| Crystal | Symmetry | Theory | Total spin magnetic moment with spin-orbit coupling [μB per formula unit] |
|---|---|---|---|
| Y3Sc7Pt4 | #12 | DFT (r2SCAN) | 2.70 |